Computed values

Formula, Symmetry, Case, Functional, Atomic magnetic moment of indium [Bohr magnetons]
Co (cobalt metal), Fm-3m, "foreign In atom on the (111) crystal face, unreconstructed, with the B step (close-packed, with a triangular microfacet), on the vicinal (332) surface with terraces 11.3 Å wide, one In per 7.3 Å of step, with In attached to the step as an adatom", RPBE on rescaled PBEsol geometries, 0.1